Simulation summary

According to r2SCAN+rVV10, a Si dangling bond (backed by two Si and one O) near the interface of Al2O3 on Si(001) (0.6 Å into the Si from interface 1, the upper (001) face of Si against Al2O3, total charge 0, reaction: Si• + H2S → Si-SH + H) (remark: one path at one site in one model; the bonds that change differ from those named; the released atom ends up bonded, not free; only one step of a longer route, starting from an intermediate; not checked against measurements) has an energy of the transition state relative to the neutral dangling bond alone and H2S in the gas of 0.61 eV and an energy of the final state relative to the neutral dangling bond alone and H2S in the gas of 0.37 eV.
According to r2SCAN+rVV10, the reaction Hf-O + H2S → Hf-SH + H-O of one molecule with one Hf-O bond in HfSiO4 in the amorphous state (at a single 2.09 Å bond chosen for a low-lying transition state, where the attacked Hf has 6 O neighbours and the leaving O has 3 Hf neighbours at 97° and 151° to that bond, before the molecule comes in) (remark: a learned potential made the glass) has a Bader charge of the attacked Hf of 2.58 e and a Bader charge of the leaving O of -1.31 e.
At the r2SCAN+rVV10 level, the reaction Zr-O + H2S → Zr-SH + H-O of one molecule with one Zr-O bond in ZrO2 in the amorphous state (for one representative 2.04 Å Zr–O bond, attacked Zr coordinated by 6 O, leaving O by 3 Zr, at 106° and 142° to the breaking bond) (remark: barely checked against measurements; a learned potential made the glass; other bonds change too; probably about 0.2 eV too low, to judge by coupled cluster on molecules; the search is unsure in glasses with a metal; the attacked bond doesn't fully break) shows a transition-state energy (relative to the free gas and the empty glass) of 2.85 eV and an activation barrier (from the molecule's lowest state beside the bond) of 0.69 eV.
At the DFT-r2SCAN level, an O atom (bonded to 3 In and 1 Zn at 1.92 to 2.64 Å) in indium zinc oxide (amorphous, 2 In per 1 Zn) (quenched structure 3, no defects) (remark: such values missed their lab check; a learned potential made the glass) shows a quadrupole coupling C_Q of ¹⁷O of 2.52 MHz and a field-gradient asymmetry η of 0.32.
At the rev-vdW-DF2 + harmonic transition-state theory level, inward migration of atomic chlorine at the (110) surface of rhodium (1.6 chlorine atoms per square nanometre, from its most stable site on the surface to its most stable site 2.15 to 4.3 Å down) (remark: not checked against measurements; a lower route may have been missed) shows a log10 of the rate constant in s⁻¹ (200 °C) of -72.2, a log10 of the rate constant in s⁻¹ (300 °C) of -57.6 and a log10 of the rate constant in s⁻¹ (400 °C) of -47.3.
According to HSE06 (relaxed in HSE06), interstitial Cl in amorphous Ga-Zn oxide (Ga:Zn = 1:2) (Fermi level at the conduction band minimum, against ½Cl2) (remark: a learned potential made the glass; not checked against measurements) has a standard deviation over sites of the formation energy (charge -1) of 0.30 eV.
At the HISS level, Hg on Ti's site in rutile TiO2 (P42/mnm) (net spin 0 μB at charge 0 and 1 μB at charge -1, in a metastable form at charge 0) (remark: one charge is never the lowest (negative U); depends on the cell's size; the host also self-traps holes; such values missed their lab check) shows a vertical emission energy if radiative (hole capture at charge -1) of 0.11 eV and a vertical photoionization energy (hole release from charge 0) of 2.39 eV.
At the B3LYP-D4/C-PCM level, Al-Sb bond breaking by H3PO4(aq) in AlSb modeled as an AlCl2(H2O)-SbH2 cluster (3 added explicit waters, c(etchant) = 1 mol/L, via initial addition of the new group to the metal) (remark: this method missed its lab check; the metal has fewer neighbors than in many solids, so may react far more easily than its film; the metal may hold too few waters; ωB97M-V's barriers on metals are below measured ones) shows a Gibbs energy rise at 25 °C (between the two points that set ωB97M-V's barrier) of 54.2 kJ/mol.
At the ωB97M-V/SMD//B3LYP-D4 level, the aqueous reaction in which a water molecule cleaves the B-O bond of B(OH)2-OSi(OH)3 (model cluster for borosilicate glass) (neat H₂O, associative path, 2 added explicit H₂O) (remark: this method missed its lab check) shows a gas-phase electronic part of the Gibbs energy barrier at 25 °C of -6.9 kJ/mol, a continuum solvation part of the Gibbs energy barrier at 25 °C of 19.8 kJ/mol, a zero-point part of the Gibbs energy barrier at 25 °C of 6.0 kJ/mol, a thermal enthalpy part of the Gibbs energy barrier at 25 °C of -8.6 kJ/mol and an entropic (-TΔS) part of the Gibbs energy barrier at 25 °C of 61.9 kJ/mol.
At the DFT-r2SCAN level, La at the Cu(111)/β-Si3N4(0001) coincidence interface (solute on the most open Cu site, one per 0.50 nm², 9:1 cell match, 0° rotation, Si3N4 strain -0.3% and -0.3%) (remark: not checked against measurements; an idealized interface, with no sites tried inside the Si3N4; the solute relaxes over 1 Å off that site) shows a segregation energy from a substitutional site in bulk Cu (negative if bound) of -2.84 eV.
According to HISS, Bi_{Si}–Si_{i} in diamond cubic silicon (μ_tot(q = +1) = 0 μB, μ_tot(q = 0) = 1 μB, q = +1 in a metastable atomic configuration) (remark: it has rearranged away from the named sites; this method missed its lab check) has a transition level above valence band (+1/0) of 0.44 eV and a transition level below conduction band (+1/0) of 0.97 eV.
According to DFT-r2SCAN, a Si dangling bond (backed by three Si, a centre of the Pb family) near the interface of SiO2 on Si0.75Ge0.25(110) with the in-plane lattice parameter of the Si0.75Ge0.25 fixed to that of Si (0.9 Å into the Si0.75Ge0.25 from interface 1, total charge 0, reaction: Si• + NH3 → Si-NH2 + H) (remark: one path at one site in one model; the bonds that change differ from those named; the released atom ends up bonded, not free; the products have a lower arrangement; not checked against measurements) has a reverse barrier of 0.23 eV.
At the r2SCAN+rVV10 level, a single Au adatom on the Ta(100) surface (remark: this method missed its lab check on barriers) shows a hopping diffusion barrier in the easiest direction of 0.612 eV.
At the DFT-r2SCAN level, Sc migration by the vacancy mechanism in BN (F-43m) (path: the lowest for long-range travel, on B's site, paired with a vacancy of B, charge -3) (remark: not checked against measurements) shows a migration barrier of 4.48 eV, a migration volume (positive if pressure raises the barrier) of 0.3 Å³, a slope of the migration barrier with tensile biaxial strain in the (001) plane (minimum over orientations) of -145 meV/%, a slope of the migration barrier with tensile biaxial strain in the (001) plane (maximum over orientations) of 225 meV/%, a slope of the migration barrier with tensile strain under uniaxial stress along [110] (minimum over orientations) of -208 meV/% and a slope of the migration barrier with tensile strain under uniaxial stress along [110] (maximum over orientations) of 224 meV/%.
According to DFT-r2SCAN, wurtzite-structure Zn0.67Mg0.33O with 4.17% of its cation sites occupied by Be (zero external stress, random alloy modelled by one Zn30Mg16Be2O48 SQS, no domain walls) (remark: not checked against measurements) has an elastic constant C11 of 211 GPa, an elastic constant C12 of 119 GPa, an elastic constant C13 of 106 GPa, an elastic constant C33 of 201 GPa and an elastic constant C44 of 46 GPa.
At the ωB97M-V/SMD//B3LYP-D4 level, the second transition state in the aqueous cleavage of the Si-N bond of Si(OSiH3)(NH2)2-NHSiH3 (a cluster model of silicon oxynitride) by HF2⁻ with NH4⁺ (3 further explicit waters, etchant at 1 mol/L, its parts already together, associative path; at this point: 2 H transfers) shows a Si-N Wiberg bond order (bond to the leaving group) of 0.80, an intrinsic atomic orbital charge on the central Si of 1.82 e and an intrinsic atomic orbital charge on the leaving N of -1.17 e.
According to DD-PBE0 on HSE06 geometries, the Pd_{Mg} defect in magnesium oxide (No. 225) (charge 0, spin 1, about Oh symmetry, nucleus: Mg with 6 O at 2.10 to 2.11 Å, 2.98 Å from the atom with the most spin, mean of 12 alike) (remark: the isotropic part lacks core polarization) has an isotropic ²⁵Mg hyperfine coupling a of 0.36 MHz and an axial ²⁵Mg hyperfine coupling b (A∥ = a + 2b) of -0.13 MHz.
At the DFT-r2SCAN level, a Ga atom (with a share of the trapped electrons; neighbours O at 1.87, 1.93 and 1.98 Å; nearest metal Ga at 2.47 Å; 1.66 Å from the defect) at an O vacancy holding one H (charge -1; as H on metal; the missing O was bonded to 2 Ga and 2 Zn; nearest metals Ga at 1.1 Å, Ga at 1.7 Å, Zn at 2.3 Å, Zn at 2.4 Å and Zn at 3.5 Å) in gallium zinc oxide (amorphous, 1 Ga per 1 Zn) (remark: a learned potential made the glass; metals trap two of the electrons) shows a gain of s electrons in the atom's sphere (relative to the same atom without the defect) of 0.10.
According to PBE0-D3(BJ)/SMD//B3LYP-D4, the aqueous Ga–O cleavage reaction between NH2OH (reacting at its O site) and Ga(OH)2(H2O)-OGa(OH)2(H2O) (a molecular model of Ga2O3) (3 added explicit waters, c(etchant) = 1 mol/L, via initial addition of the new group to the metal) (remark: this method missed its lab check; includes the metal's uptake of water; the metal may hold too few waters; forms with a further bridge, which can be much lower, were left out) has a Gibbs energy of the first transition state relative to the separated reactants (Ga-O forms and H transfer, 25 °C) of 6.1 kJ/mol, a Gibbs energy of the intermediate relative to the separated reactants (with the bond whole and a new group other than water on the metal, 25 °C) of -19.1 kJ/mol and a Gibbs energy of the second transition state relative to the separated reactants (Ga-O breaks, 25 °C) of 9.1 kJ/mol.
According to DFT-r2SCAN, substitutional Cd on the Al site at the Al-core 30° Shockley partial in aluminum phosphide (No. 216) (Burgers vector 1/6⟨112⟩, line along ⟨110⟩, glide plane (111), core structure: glide set, with its core atoms paired along the line, one defect per 15.5 Å of line) has a distance from Cd to its nearest atom (at the core, charge +1) of 2.44 Å, a Löwdin charge of Cd (at the core, charge +1) of 1.26 e, a distance of its best site from the core's centre (charge +1) of 0.5 Å and an excess Voronoi volume of its best site in the clean core (charge +1) of 3.0 %.
At the r2SCAN on r2SCAN+rVV10 geometries level, a Cl atom (in AlCl2; bonded to Al) of the adsorbed product of the step O-H* + AlCl3 → O-AlCl2* + HCl on HfO2(001) (monoclinic, hydroxylated, bridging OH at 7.6 nm⁻²) (adsorbed at a surface density of 0.95 × 10¹⁴ per cm²) (remark: the product may have lower forms) shows a Bader charge of Cl (ground state) of -0.82 e, a Bader charge of Cl (with the core hole, counting its charge) of 0.03 e and an adsorbate's gain of Bader electrons with the core hole (which overstates the charge transfer) of 0.14.
According to ωB97X-D3(BJ), the gas-phase ligand exchange Mo(CH2CHCH2)4 + BH3 → MoH(CH2CHCH2)3 + BH2CH2CHCH2 has a Mo-H distance (new bond in the first product) of 1.68 Å, a Mo-H Mayer bond order (new bond in the first product) of 0.90, a Hirshfeld charge on the Mo in the first product of 0.49 e, a B-C distance (new bond in the second product) of 1.57 Å, a B-C Mayer bond order (new bond in the second product) of 1.07 and a Hirshfeld charge on the B in the second product of 0.10 e.
According to r2SCAN-D4/SMD//B3LYP-D4 with no outer waters, the aqueous conversion of [VO(C2H4NO2)(H2O)3]⁺ (distorted octahedral, doublet, ligand bound by 1 amine N and 1 carboxyl O) to [VO(C2H5NO2)(OH)(H2O)3]⁺ (octahedral, doublet, ligand bound by 1 carboxyl O, protonated at amine N) (balanced by liquid water; ligand, in any protonation state: glycinate) (remark: not checked against measurements) has a standard Gibbs energy change at 25 °C of 11.9 kJ/mol.
According to optB88-vdW//rev-vdW-DF2, the reaction N2H4* + Cl* → NH2NH* + HCl* on Ir(111) precovered with 7.8 Cl per nm² (1.03 nm² cell) (remark: not checked against measurements; the layer rearranges into a higher form than its reference, and a lower one may exist; the search may have missed a lower arrangement of the layer) has a reaction energy (each species adsorbed separately) of 0.86 eV.
At the HSE06 ΔSCF on r2SCAN geometries level, S on As's site next to a vacancy of Ga in zinc-blende GaAs (F-43m) (charge -2, atom: Ga with 1 S at 2.37 Å and 3 As at 2.45 to 2.46 Å, 2.4 Å from the defect) (remark: such values missed their lab check, which had only other elements; one k-point can split like atoms by about 0.3 eV) shows a core-level Ga 2p binding-energy shift (relative to the perfect crystal) of -0.10 eV.
At the rev-vdW-DF2 level, the reaction tmeda* → CH3N(CH3)CH2CHN(CH3)CH3* + H* on Al-terminated NiAl(100) (tmeda: tetramethylethylenediamine) (remark: not checked against measurements) shows a reaction energy (each species adsorbed separately) of -0.69 eV.
According to G0W0@ωB97X-D3(BJ)//ωB97X-D3(BJ), gaseous SeO(OH) (name: hydroxooxoselenium) (remark: not checked against measurements) has a binding energy of occupied level 13 (counted from the highest, with levels of like energy grouped) of 22.2 eV, a binding energy of occupied level 14 (counted from the highest, with levels of like energy grouped) of 30.1 eV, a binding energy of occupied level 15 (counted from the highest, with levels of like energy grouped) of 30.8 eV and a binding energy of occupied level 16 (counted from the highest, with levels of like energy grouped) of 32.6 eV.
At the RPBE//r2SCAN+rVV10 level, the etch step (*Si)SiF3 + *Ge-F → *Si-*Ge + SiF4(g), where the two that stay were already bonded before the step (SiF4 leaving, with a neighbour's F; once the site has reacted with 2 F2) on (100)-oriented Si0.5Ge0.5 with a 2×1 surface whose dimer atoms each carry one F (Si center with initial d(Si–F) = 1.56, 1.58, 1.60 Å and d(Si–Si) = 2.33 Å, breaking the 2.33 Å bond, cell area 1.22 nm²) (remark: r2SCAN+rVV10 missed its lab check on desorption; includes a rearrangement after desorption; may include the relief of strain in an etched pit; one random arrangement of the alloy) shows a desorption energy of the gaseous product of -0.86 eV.
According to r2SCAN+rVV10, a shorted capacitor of wurtzite ZnO (0001) between N-ended WN(0001) electrodes (8 cation planes thick, NiAs-type WN strained to fit the film, abrupt single-domain model) (remark: not checked against measurements; an electrode reconstructed) has an out-of-plane strain in the film's middle (relative to the bulk at the same in-plane lattice) of 0.0 %.
At the r2SCAN-D4//ωB97X-D3(BJ) level, the gas-phase ligand exchange WH2Cp2 + SiH3N(CH3)2 → WH(N(CH3)2)Cp2 + SiH4 (remark: not checked against measurements) shows a reaction enthalpy at 298 K of 68.2 kJ/mol.
According to HSE06-D3(BJ)//r2SCAN+rVV10, the etch step (*N)2(*NH)SiCl + HCl(g) + H2O(g) → (*N)2SiCl2···*NH2 + H2O(g) (HCl adding across the Si-N back bond (to *NH), with H2O as the proton's relay) on (0001) surface of β-Si3N4 terminated by Cl (6.0 nm⁻²) and NH (6.0 nm⁻²) (simulation box with 1.50 nm² in-plane area) (remark: not checked against measurements) has a co-adsorption energy of both molecules before reaction (negative if bound) of -0.59 eV and a reaction energy (from the separated reactants to the separated products) of 1.72 eV.
According to DFT-r2SCAN, the Cd_{Ni} defect in nickel monosilicide (No. 62) has a Bader charge of Cd of 0.05 e, a magnetic moment of Cd of 0 μB, a relaxation volume of 13.3 Å³, a shortest Cd-Si distance of 2.48 Å and a shortest Cd-Ni distance of 2.64 Å.